DFT results

With transition-state theory on rev-vdW-DF2//r2SCAN+rVV10, we obtain for the reaction Ru(tmm)(CO)3 → C7H5O3Ru* + H* (by C-H scission; Ru(tmm)(CO)3 = tricarbonyl(trimethylenemethane)ruthenium) at a full inhibitor layer of 1-octanethiol (bound by OctSH → C8H17S* + ½ H2; 5.7 per nm²) on pristine Ru(0001) (10 Pa gas pressure, 1.57 nm² cell) (remark: not checked against measurements; from a constrained structure, not a true saddle; the inhibitors move aside, over an unknown barrier; with estimated vibrations) a log10 of the first-order rate constant for reaction of the adsorbed species, in s⁻¹, at 250 °C of -40.2.
Calculations on the reaction O-[C3H9Si]* + Ni(dmap)2 → O-Ni(dmap)* + [C3H9Si]dmap (Ni(dmap)2 = bis(1-dimethylamino-2-propoxo)nickel) at a full inhibitor layer of (dimethylamino)trimethylsilane (bound by SiMe3(NMe2) + H* → SiC3H9* + C2H7N; 2.8 per nm²), less one molecule per cell, on amorphous SiO₂ with 4.1 OH per 100 Å² of surface (10 Pa gas pressure, 1.45 nm² cell) with transition-state theory on ωB97M-V//r2SCAN+rVV10 (remark: not checked against measurements; one patch of a glass that a learned potential made; the slab has a lower form; with estimated vibrations) yield a log10 of the first-order rate constant for reaction of the adsorbed species, in s⁻¹, at 250 °C of -16.0.
With transition-state theory on optB88-vdW//r2SCAN+rVV10, we obtain for the reaction HfCl4 → HfCl3* + Cl* on Ge(100) (2×1) reconstructed surface with every dimer atom capped by one H (10 Pa gas pressure, 1.28 nm² cell) (remark: r2SCAN+rVV10 missed its lab check on sticking probabilities; with estimated vibrations) a log10 of the first-order rate constant for reaction of the adsorbed species, in s⁻¹, at 250 °C of -2.7.
With transition-state theory on rev-vdW-DF2//r2SCAN+rVV10, we obtain for the reaction CoCp(CO)2 → Co(C5H5)(CO)* + CO (CoCp(CO)2 = dicarbonyl(cyclopentadienyl)cobalt) on H/O/TiN(111) with a full O layer on the next-layer N sites and an H:O ratio of 1:3, H sitting on O (10 Pa gas pressure, 0.93 nm² cell) (remark: this method missed its lab check on sticking probabilities; a lower path may exist; a structure isn't fully relaxed; with estimated vibrations) a log10 of the first-order rate constant for reaction of the adsorbed species, in s⁻¹, at 250 °C of -5.1.
With transition-state theory on rev-vdW-DF2//r2SCAN+rVV10, we obtain for the reaction HfCl4 → HfCl3* + Cl* at a full inhibitor layer of dichlorodimethylsilane (bound by SiMe2Cl2 + H* → SiC2H6Cl* + HCl; 3.3 per nm²), less one molecule per cell, on amorphous HfO₂ with 6.7 OH per 100 Å² of surface (10 Pa gas pressure, 1.19 nm² cell) (remark: not checked against measurements; an unconfirmed saddle; one patch of a glass that a learned potential made; with estimated vibrations) a log10 of the first-order rate constant for reaction of the adsorbed species, in s⁻¹, at 250 °C of -0.6.
With transition-state theory on rev-vdW-DF2//r2SCAN+rVV10, we obtain for the reaction HfCp(OMe)3 → Hf(C5H5)(OMe)2* + OMe* (HfCp(OMe)3 = (cyclopentadienyl)trimethoxohafnium) at a full inhibitor layer of aniline (bound by aniline → C6H6N* + ½ H2; 5.4 per nm²) on pristine Cu(111) (10 Pa gas pressure, 1.48 nm² cell) (remark: not checked against measurements; a structure isn't fully relaxed; a surface atom is drawn up, over an unknown barrier; from a constrained structure, not a true saddle; with estimated vibrations) a log10 of the first-order rate constant for reaction of the adsorbed species, in s⁻¹, at 250 °C of -19.3.
Calculations on the reaction Hf(MeCp)2Me2 → Hf(MeCp)Me2* + MeCp* (Hf(MeCp)2Me2 = dimethylbis(methylcyclopentadienyl)hafnium) at a full inhibitor layer of acetic acid (bound by AcOH → C2H3O2* + ½ H2; 7.4 per nm²), less one molecule per cell, on bare W(110) (1.48 nm² cell, gas at 10 Pa) with transition-state theory on optB88-vdW//r2SCAN+rVV10 (remark: not checked against measurements; a surface atom is drawn up, over an unknown barrier; from a constrained structure, not a true saddle; its electronic state is in doubt; the inhibitors move aside, over an unknown barrier; with estimated vibrations) yield a log10 of the first-order rate constant for reaction of the adsorbed species, in s⁻¹, at 250 °C of -47.9.
Calculations on the reaction O-H* + MoO2Cl2 → O-MoO2Cl* + HCl at a full inhibitor layer of pinacolborane (bound by HBpin + H* → BC6H12O2* + H2; 2.7 per nm²) on amorphous Al₂O₃ with 7.2 OH per 100 Å² of surface (10 Pa gas pressure, 1.11 nm² cell) with transition-state theory on HSE06-D3(BJ)//r2SCAN+rVV10 (remark: not checked against measurements; from a constrained structure, not a true saddle; one patch of a glass that a learned potential made; the slab has a lower form; with estimated vibrations) yield a log10 of the first-order rate constant for reaction of the adsorbed species, in s⁻¹, at 400 °C of 4.1.